B2 IrAl was studied in LAK (remark: doubtful), where its near-Fermi-level density of states (DOS, window half-width ≈ 0.2 eV) equals 0.200 states/eV per atom and its mean carrier speed at the Fermi energy equals 3.621 10⁵ m/s.
Within DFT (LDA), W<sub>2</sub>Te [P-3m1] is found to have a near-Fermi-level density of states (DOS, window half-width ≈ 0.2 eV) of 0.859 states/eV per atom.
Within DFT (PBEsol), HfZrVN3 [Imm2] (-1% biaxial strain in the (001) plane) is found to have a near-Fermi-level density of states (DOS, window half-width ≈ 0.2 eV) of 0.481 states/eV per atom, a spin polarization P close to the Fermi level of 18.26 %, a largest atomic spin magnetic moment of 0.991 Bohr magnetons, a strain energy per atom of 3.518 meV/atom and a mean in-plane stress σ<sub>∥</sub> (positive = tensile) of -5.021 GPa.
Within DFT (PBEsol), Co<sub>5</sub>IrTa<sub>2</sub> [Amm2] (under biaxial strain of -3.6% in the (010) plane) is found to have a near-Fermi-level density of states (DOS, window half-width ≈ 0.2 eV) of 0.961 states/eV per atom, a strain energy per atom of 52.64 meV/atom and a mean in-plane stress σ<sub>∥</sub> (positive = tensile) of -18.45 GPa.
Within DFT (LDA), Pt<sub>3</sub>Se<sub>4</sub>Te<sub>2</sub> [P3m1] ((0001) biaxial strain, ε<sub>∥</sub> = +2%, ε<sub>⊥</sub> = 0) is found to have a near-Fermi-level density of states (DOS, window half-width ≈ 0.2 eV) of 0.353 states/eV per atom.
B31 nickel monosilicide (under uniaxial strain of -1.2% in the [001] direction) was studied in DFT (r2SCAN), where its near-Fermi-level density of states (DOS, window half-width ≈ 0.2 eV) equals 0.243 states/eV per atom, its strain energy per atom equals 0.679 meV/atom and its uniaxial stress σ (positive in tension) equals -1.788 GPa.
Within DFT (r2SCAN), WVN<sub>2</sub> [R-3m] (remark: doubtful) is found to have a near-Fermi-level density of states (DOS, window half-width ≈ 0.2 eV) of 0.771 states/eV per atom and a mean carrier speed at the Fermi energy of 3.620 10⁵ m/s.
Within vdW-DF-cx, Rh2Au2CTe [P4mm] (remark: doubtful) is found to have a near-Fermi-level density of states (DOS, window half-width ≈ 0.2 eV) of 0.403 states/eV per atom.
ruthenium tetraboride [Pnnm] (in the FeB<sub>4</sub> lattice) was studied in DFT (PBE), where its near-Fermi-level density of states (DOS, window half-width ≈ 0.2 eV) equals 0.236 states/eV per atom.
Within DFT (r2SCAN), NbZrCN [P4/mmm] (under uniaxial strain of -1.5% in the [001] direction) is found to have a near-Fermi-level density of states (DOS, window half-width ≈ 0.2 eV) of 0.355 states/eV per atom, a mean carrier speed at the Fermi energy of 8.067 10⁵ m/s, a strain energy per atom of 5.711 meV/atom and a uniaxial stress σ (positive in tension) of -10.37 GPa.
Within optB88-vdW, Sb<sub>3</sub>GaAs<sub>4</sub> [P3m1] (at p = 3 GPa) is found to have a near-Fermi-level density of states (DOS, window half-width ≈ 0.2 eV) of 0.286 states/eV per atom.
Within DFT (PBE), Tl2OsCl3Br3 [Fmm2] is found to have a near-Fermi-level density of states (DOS, window half-width ≈ 0.2 eV) of 0.490 states/eV per atom, a spin polarization P close to the Fermi level of -99.19 % and a largest atomic spin magnetic moment of 1.411 Bohr magnetons.
Within DFT (r2SCAN), AlCu<sub>2</sub>Ag [F-43m] (in the AgCu<sub>2</sub>Sn lattice) is found to have a near-Fermi-level density of states (DOS, window half-width ≈ 0.2 eV) of 0.280 states/eV per atom and a mean carrier speed at the Fermi energy of 12.48 10⁵ m/s.
TaTiSr<sub>2</sub>O<sub>6</sub> [P4/mmm] was studied in DFT (PBE), where its near-Fermi-level density of states (DOS, window half-width ≈ 0.2 eV) equals 0.205 states/eV per atom.
Within TPSS, AlB<sub>3</sub>N<sub>3</sub>Sb [Pmm2] is found to have a near-Fermi-level density of states (DOS, window half-width ≈ 0.2 eV) of 0.107 states/eV per atom.
PtSeTe [P3m1] (at p = 1.5 GPa) was studied in rVV10, where its near-Fermi-level density of states (DOS, window half-width ≈ 0.2 eV) equals 0.351 states/eV per atom and its mean carrier speed at the Fermi energy equals 5.007 10⁵ m/s.
potassium hexachlorotungstate(IV) [Fm-3m] was studied in DFT (PBEsol), where its near-Fermi-level density of states (DOS, window half-width ≈ 0.2 eV) equals 1.060 states/eV per atom.
NbHfCN [R3m] was studied in DFT (PBEsol), where its near-Fermi-level density of states (DOS, window half-width ≈ 0.2 eV) equals 0.325 states/eV per atom and its mean carrier speed at the Fermi energy equals 6.804 10⁵ m/s.
Within DFT (r2SCAN), a two-dimensional (2D) nanosheet of tantalum diselenide is found to have a near-Fermi-level density of states (DOS, window half-width ≈ 0.2 eV) of 0.560 states/eV per atom.
Within PBE+D3(BJ), Ti<sub>3</sub>NaSe<sub>6</sub> [P-3m1] is found to have a near-Fermi-level density of states (DOS, window half-width ≈ 0.2 eV) of 0.440 states/eV per atom.
Within AM05, L12 Au<sub>3</sub>Pd is found to have a near-Fermi-level density of states (DOS, window half-width ≈ 0.2 eV) of 0.349 states/eV per atom, a mean carrier speed at the Fermi energy of 9.123 10⁵ m/s, an arithmetic mean of the Voigt and Reuss shear moduli of 33.86 GPa, an E<sub>VRH</sub> of 95.62 GPa, an elastic modulus C<sub>11</sub> of 207.6 GPa and an elastic modulus C<sub>12</sub> of 168.0 GPa.
Within DFT (LDA), Co<sub>2</sub>YGe<sub>2</sub> [I4/mmm] is found to have a near-Fermi-level density of states (DOS, window half-width ≈ 0.2 eV) of 0.624 states/eV per atom.
Within rSCAN, silver arsenide [Pmm2] is found to have a near-Fermi-level density of states (DOS, window half-width ≈ 0.2 eV) of 0.283 states/eV per atom.
Within DFT (PBEsol), ordered Zr<sub>0.5</sub>Ti<sub>0.5</sub>Si [Pmmm] (at p = 8 GPa) (remark: doubtful: the k-mesh, or the interpolation on it, may be too coarse) is found to have a near-Fermi-level density of states (DOS, window half-width ≈ 0.2 eV) of 0.491 states/eV per atom and a mean carrier speed at the Fermi energy of 5.094 10⁵ m/s.